Simulation summary

An As-for-Al substitution (As$_{Al}$) in w-aluminium nitride (1E20 defects/cm3 of charge -2, As relaxes away from the ideal site, phonon scattering by carriers not included) was studied in PBEsol (partly with r2SCAN force constants) + T-matrix and Boltzmann transport (remark: the same calculation in r2SCAN missed its lab check on dopants that give free carriers; from a small supercell, whose images affect the defect strongly), where its mean rate of pure mass-difference scattering of phonons by defects at 2 THz equals 0.51 ns⁻¹, its mean rate of pure mass-difference scattering of phonons by defects at 3 THz equals 3.6 ns⁻¹, its mean rate of pure mass-difference scattering of phonons by defects at 4 THz equals 20 ns⁻¹, its mean rate of pure mass-difference scattering of phonons by defects at 6 THz equals 150 ns⁻¹, its mean rate of pure mass-difference scattering of phonons by defects at 8 THz equals 60 ns⁻¹ and its mean rate of pure mass-difference scattering of phonons by defects at 12 THz equals 51 ns⁻¹. Within PBEsol (partly with r2SCAN force constants) + T-matrix and Boltzmann transport, a Ta-for-In substitution (Ta$_{In}$) in zinc-blende indium monoarsenide (F$\bar{4}$3m, #216) (charge +2, defect conc. 1E20 cm-3, w/o free-carrier scattering) (remark: the same calculation in r2SCAN missed its lab check on dopants that give free carriers; the change in the bonds probably reaches beyond the atoms calculated; from a small supercell, whose images affect the defect strongly; the host's gap nearly or wholly closes in this functional) is found to have a mean rate of pure mass-difference scattering of phonons by defects at 0.5 THz of 0.029 ns⁻¹, a mean rate of pure mass-difference scattering of phonons by defects at 1 THz of 1.7 ns⁻¹, a mean rate of pure mass-difference scattering of phonons by defects at 1.5 THz of 12 ns⁻¹ and a mean rate of pure mass-difference scattering of phonons by defects at 2 THz of 7.6 ns⁻¹. Within PBEsol (partly with r2SCAN force constants) + T-matrix and Boltzmann transport, a H-for-As substitution (H$_{As}$) in zinc-blende aluminium arsenide (F$\bar{4}$3m, #216) (q = 0, H displaced into an interstitial–vacancy-like geometry, n$_{def}$ = 1 × 10²⁰ cm⁻³) (remark: the same calculation in r2SCAN missed its lab check) is found to have a mean rate of pure mass-difference scattering of phonons by defects at 0.5 THz of 0.018 ns⁻¹, a mean rate of pure mass-difference scattering of phonons by defects at 1 THz of 0.30 ns⁻¹, a mean rate of pure mass-difference scattering of phonons by defects at 1.5 THz of 1.5 ns⁻¹, a mean rate of pure mass-difference scattering of phonons by defects at 2 THz of 5.6 ns⁻¹, a mean rate of pure mass-difference scattering of phonons by defects at 3 THz of 41 ns⁻¹ and a mean rate of pure mass-difference scattering of phonons by defects at 4 THz of 88 ns⁻¹. Within r2SCAN + T-matrix and Boltzmann transport, a Ga-for-In substitution (Ga$_{In}$) in bixbyite diindium trioxide (Ia$\bar{3}$, #206) (1 × 10²⁰ cm⁻³ defects in the +2 charge state on S$_6$ indium sites, excluding phonon scattering by free carriers) (remark: this method missed its lab check on dopants that give free carriers; rough, as an atom is too loosely held to be harmonic) is found to have a mean rate of pure mass-difference scattering of phonons by defects at 0.5 THz of 0.0024 ns⁻¹, a mean rate of pure mass-difference scattering of phonons by defects at 1 THz of 0.037 ns⁻¹, a mean rate of pure mass-difference scattering of phonons by defects at 1.5 THz of 0.19 ns⁻¹, a mean rate of pure mass-difference scattering of phonons by defects at 2 THz of 0.67 ns⁻¹, a mean rate of pure mass-difference scattering of phonons by defects at 3 THz of 7.4 ns⁻¹ and a mean rate of pure mass-difference scattering of phonons by defects at 4 THz of 16 ns⁻¹. Within r2SCAN + T-matrix and Boltzmann transport, a B-for-Mg substitution (B$_{Mg}$) in magnesium monoxide (MgO) (Fm$\bar{3}$m, #225) (uncharged, unpaired electrons: 1, B shifted off its ideal site, 1E20 defects per cm³) (remark: this method missed its lab check; leaves out scattering by the defect's spin or reorientation) is found to have a mean rate of pure mass-difference scattering of phonons by defects at 2 THz of 0.026 ns⁻¹, a mean rate of pure mass-difference scattering of phonons by defects at 3 THz of 0.13 ns⁻¹, a mean rate of pure mass-difference scattering of phonons by defects at 4 THz of 0.43 ns⁻¹, a mean rate of pure mass-difference scattering of phonons by defects at 6 THz of 2.2 ns⁻¹, a mean rate of pure mass-difference scattering of phonons by defects at 8 THz of 8.9 ns⁻¹ and a mean rate of pure mass-difference scattering of phonons by defects at 12 THz of 15 ns⁻¹. Within PBEsol (partly with r2SCAN force constants) + T-matrix and Boltzmann transport, a Zr-for-Zn substitution (Zr$_{Zn}$) in zincite (zinc monoxide) (charge +2, defect conc. 1E20 cm-3, w/o free-carrier scattering) (remark: the same calculation in r2SCAN missed its lab check on dopants that give free carriers; the change in the bonds probably reaches beyond the atoms calculated; the longest shear waves are probably too slow) is found to have a mean rate of pure mass-difference scattering of phonons by defects at 0.5 THz of 0.0020 ns⁻¹ and a mean rate of pure mass-difference scattering of phonons by defects at 1 THz of 0.033 ns⁻¹. Within PBEsol (partly with r2SCAN force constants) + T-matrix and Boltzmann transport, a W-for-Zn substitution (W$_{Zn}$) in IGZO (ZnInGaO$_4$) (R3m, #160) (ordered structure, +4 charge state, defect concentration 1×10²⁰ cm⁻³, electron-phonon scattering neglected) (remark: the same calculation in r2SCAN missed its lab check on dopants that give free carriers; the real, disordered material conducts heat much less well) is found to have a mean rate of pure mass-difference scattering of phonons by defects at 0.5 THz of 0.020 ns⁻¹, a mean rate of pure mass-difference scattering of phonons by defects at 1 THz of 0.42 ns⁻¹, a mean rate of pure mass-difference scattering of phonons by defects at 1.5 THz of 3.8 ns⁻¹, a mean rate of pure mass-difference scattering of phonons by defects at 2 THz of 59 ns⁻¹, a mean rate of pure mass-difference scattering of phonons by defects at 3 THz of 54 ns⁻¹ and a mean rate of pure mass-difference scattering of phonons by defects at 4 THz of 35 ns⁻¹. A Pb-for-C substitution (Pb$_{C}$) in 3C-carborundum (neutral charge state, defect density 1×10²⁰ cm⁻³) was studied in r2SCAN + T-matrix and Boltzmann transport (remark: this method missed its lab check), where its mean rate of pure mass-difference scattering of phonons by defects at 2 THz equals 5.5 ns⁻¹, its mean rate of pure mass-difference scattering of phonons by defects at 3 THz equals 87 ns⁻¹, its mean rate of pure mass-difference scattering of phonons by defects at 4 THz equals 940 ns⁻¹, its mean rate of pure mass-difference scattering of phonons by defects at 6 THz equals 120 ns⁻¹, its mean rate of pure mass-difference scattering of phonons by defects at 8 THz equals 64 ns⁻¹ and its mean rate of pure mass-difference scattering of phonons by defects at 12 THz equals 79 ns⁻¹. A Ga-for-B substitution (Ga$_{B}$) in boron nitride (BN) (F$\bar{4}$3m, #216) (neutral charge state, defect density 1×10²⁰ cm⁻³) was studied in r2SCAN + T-matrix and Boltzmann transport (remark: this method missed its lab check), where its mean rate of pure mass-difference scattering of phonons by defects at 3 THz equals 0.62 ns⁻¹, its mean rate of pure mass-difference scattering of phonons by defects at 4 THz equals 2.5 ns⁻¹, its mean rate of pure mass-difference scattering of phonons by defects at 6 THz equals 29 ns⁻¹, its mean rate of pure mass-difference scattering of phonons by defects at 8 THz equals 390 ns⁻¹, its mean rate of pure mass-difference scattering of phonons by defects at 12 THz equals 110 ns⁻¹ and its mean rate of pure mass-difference scattering of phonons by defects at 16 THz equals 64 ns⁻¹. An As-for-Ga substitution (As$_{Ga}$) in zinc-blende gallium monophosphide (F$\bar{4}$3m, #216) (neutral charge state, defect density 1×10²⁰ cm⁻³) was studied in r2SCAN + T-matrix and Boltzmann transport (remark: this method missed its lab check), where its mean rate of pure mass-difference scattering of phonons by defects at 0.5 THz equals 5.1e-05 ns⁻¹, its mean rate of pure mass-difference scattering of phonons by defects at 1 THz equals 0.00094 ns⁻¹, its mean rate of pure mass-difference scattering of phonons by defects at 1.5 THz equals 0.0061 ns⁻¹, its mean rate of pure mass-difference scattering of phonons by defects at 2 THz equals 0.031 ns⁻¹ and its mean rate of pure mass-difference scattering of phonons by defects at 3 THz equals 0.54 ns⁻¹. Within PBEsol (partly with r2SCAN force constants) + T-matrix and Boltzmann transport, a N-for-O substitution (N$_{O}$) in α-aluminum(III) oxide (neutral charge state, 1 unpaired electron, defect concentration 1 × 10²⁰ cm⁻³) (remark: the same calculation in r2SCAN missed its lab check; leaves out scattering by the defect's spin or reorientation) is found to have a mean rate of pure mass-difference scattering of phonons by defects at 2 THz of 0.00042 ns⁻¹, a mean rate of pure mass-difference scattering of phonons by defects at 3 THz of 0.0021 ns⁻¹, a mean rate of pure mass-difference scattering of phonons by defects at 4 THz of 0.0067 ns⁻¹, a mean rate of pure mass-difference scattering of phonons by defects at 6 THz of 0.037 ns⁻¹, a mean rate of pure mass-difference scattering of phonons by defects at 8 THz of 0.083 ns⁻¹ and a mean rate of pure mass-difference scattering of phonons by defects at 12 THz of 2.4 ns⁻¹. A B-for-Ga substitution (B$_{Ga}$) in zinc-blende gallium(III) antimonide (F$\bar{4}$3m, #216) (neutral charge state, defect density 1×10²⁰ cm⁻³) was studied in r2SCAN + T-matrix and Boltzmann transport (remark: this method missed its lab check), where its mean rate of pure mass-difference scattering of phonons by defects at 0.5 THz equals 0.013 ns⁻¹, its mean rate of pure mass-difference scattering of phonons by defects at 1 THz equals 0.26 ns⁻¹, its mean rate of pure mass-difference scattering of phonons by defects at 1.5 THz equals 3.0 ns⁻¹, its mean rate of pure mass-difference scattering of phonons by defects at 2 THz equals 16 ns⁻¹ and its mean rate of pure mass-difference scattering of phonons by defects at 3 THz equals 3.0 ns⁻¹.